PBE gives the (100) surface of TaWGe2Si2 in C2/m (16.4 Å film) a mean distance to the nearest neighbour of 2.654 Å, a distance between the film's outermost nuclei of 15.11 Å and a shortest distance between two atoms of 2.547 Å.

PBEsol gives a film with its surfaces parallel to the (100) planes of Ti-Mo compound Ti₂Mo₃ (thickness ≈ 13 Å, indexed as {211} in the underlying cubic cell, Nb substituted for the outermost Ti) a mean distance to the nearest neighbour of 2.615 Å, a height between the outermost atoms of 11.19 Å and a distance from a replaced site to the nearest atom of the rest of the film of 2.549 Å.

PBEsol gives the (112̄0) surface plane of cadmium mercury telluride (Cd₄HgTe₅) in R3m, No. 160 (d_slab = 6.9 Å) a mean distance to the nearest neighbour of 2.771 Å, a distance between the film's outermost nuclei of 5.023 Å and a shortest distance between two atoms of 2.757 Å.

PBE gives Al₂GaAs₂Sb(010) surface in Cm, No. 8 (d_slab = 8.4 Å) a mean distance to the nearest neighbour of 2.505 Å, a distance between the film's outermost nuclei of 7.081 Å and a shortest distance between two atoms of 2.452 Å.

PBEsol predicts that the (110) surface plane of Mo-Pt-Pd compound Mo₂Pt₃Pd in Pmm2, No. 25 (d_slab = 6.7 Å) has a mean distance to the nearest neighbour of 2.663 Å, a distance between the film's outermost nuclei of 4.571 Å and a shortest distance between two atoms of 2.604 Å.

PBE gives a (110) film of CsI (about 11 Å thick, with K for the outermost Cs) a mean distance to the nearest neighbour of 3.611 Å, a height between the outermost atoms of 7.894 Å and a distance from a replaced site to the nearest atom of the rest of the film of 3.484 Å.

PBEsol predicts that the (110) surface plane of galena (lead sulphide) (d_slab = 14.6 Å) has a mean distance to the nearest neighbour of 2.843 Å, a distance between the film's outermost nuclei of 12.34 Å and a shortest distance between two atoms of 2.779 Å.

PBEsol predicts that the (010) surface plane of Ir-Rh-Pd compound IrRhPd₂ in C2/m, No. 12 (d_slab = 5.4 Å) has a mean distance to the nearest neighbour of 2.561 Å, a distance between the film's outermost nuclei of 4.155 Å and a shortest distance between two atoms of 2.501 Å.

PBEsol gives C11b Al₂Fe(100) surface (d_slab = 7.4 Å) (remark: doubtful) a mean distance to the nearest neighbour of 2.466 Å, a distance between the film's outermost nuclei of 6.018 Å and a shortest distance between two atoms of 2.402 Å.

PBE gives Bi₂Na₂S₃Te(010) surface in Cm, No. 8 (d_slab = 10.4 Å) a mean distance to the nearest neighbour of 2.712 Å, a distance between the film's outermost nuclei of 8.934 Å and a shortest distance between two atoms of 2.532 Å.

r2SCAN predicts that cubic potassium bromoplatinate(111) surface in Fm3̄m, No. 225 (d_slab = 11.5 Å) has a mean distance to the nearest neighbour of 2.713 Å, a distance between the film's outermost nuclei of 8.852 Å and a shortest distance between two atoms of 2.483 Å.

PBE predicts that the (001) surface of PdAs2 in Pa-3 (12.2 Å film) has a mean distance to the nearest neighbour of 2.467 Å, a distance between the film's outermost nuclei of 10.23 Å and a shortest distance between two atoms of 2.450 Å.

PBE+D3(BJ) predicts that a sheet of In3GaSe4 in Pm (1 layer) has a mean distance to the nearest neighbour of 2.589 Å, a height between the outermost atoms of 5.375 Å, a lattice constant a of 3.957 Å and a lattice constant b of 6.867 Å.

PBEsol predicts that PdTeSe(112̄0) surface in P3m1, No. 156 (d_slab = 9.7 Å) has a mean distance to the nearest neighbour of 2.505 Å, a distance between the film's outermost nuclei of 7.448 Å and a shortest distance between two atoms of 2.441 Å.

LDA gives the (101̄0) surface plane of tungsten mononitride (WN) in P6₃mc, No. 186 (d_slab = 10.0 Å) (remark: doubtful) a mean distance to the nearest neighbour of 1.960 Å and a shortest distance between two atoms of 1.925 Å.

PBEsol predicts that Ga₂AsCl(100) surface in Pmn2₁, No. 31 (d_slab = 8.0 Å) has a mean distance to the nearest neighbour of 2.406 Å, a distance between the film's outermost nuclei of 6.924 Å and a shortest distance between two atoms of 2.335 Å.

PBE predicts that a film with its surfaces parallel to the (110) planes of silicon disulfide (SiS₂) (≈14 Å thick, S → Te substitution at the outermost S sites) has a mean distance to the nearest neighbour of 2.162 Å, a height between the outermost atoms of 14.61 Å and a distance from a replaced site to the nearest atom of the rest of the film of 2.309 Å.

PBE gives the (110) surface of zinc-blende ZnS in F-43m (3.9 Å film) a mean distance to the nearest neighbour of 2.266 Å, a distance between the film's outermost nuclei of 2.206 Å and a shortest distance between two atoms of 2.266 Å.

PBE gives the (11-20) surface of Si2CGe in P3m1 (8.7 Å film) a mean distance to the nearest neighbour of 2.067 Å, a distance between the film's outermost nuclei of 8.858 Å and a shortest distance between two atoms of 1.760 Å.

PBEsol gives the (001) surface of C54 TiSi2 in Fddd (10.6 Å film) a mean distance to the nearest neighbour of 2.513 Å, a distance between the film's outermost nuclei of 8.529 Å and a shortest distance between two atoms of 2.490 Å.

PBEsol gives the (001) surface plane of zinc tin oxide (ZnSn₂O₅) in Cmcm, No. 63 (d_slab = 10.3 Å) a mean distance to the nearest neighbour of 1.990 Å, a distance between the film's outermost nuclei of 8.645 Å and a shortest distance between two atoms of 1.890 Å.

PBE gives a film with its surfaces parallel to the (100) planes of Fe-Ni compound Fe₂Ni₃ (thickness ≈ 7 Å, indexed as {211} in the underlying cubic cell, Co substituted for the outermost Ni) a mean distance to the nearest neighbour of 2.431 Å, a height between the outermost atoms of 6.236 Å and a distance from a replaced site to the nearest atom of the rest of the film of 2.387 Å.

PBEsol gives the (100) surface plane of barium strontium hafnium oxide (BaSrHf₂O₆) in I4̄2m, No. 121 (d_slab = 8.7 Å) a mean distance to the nearest neighbour of 2.122 Å, a distance between the film's outermost nuclei of 7.772 Å and a shortest distance between two atoms of 1.926 Å.

PBE gives pyrite-type zinc diselenide(110) surface (d_slab = 4.5 Å) a mean distance to the nearest neighbour of 2.427 Å, a distance between the film's outermost nuclei of 4.589 Å and a shortest distance between two atoms of 2.399 Å.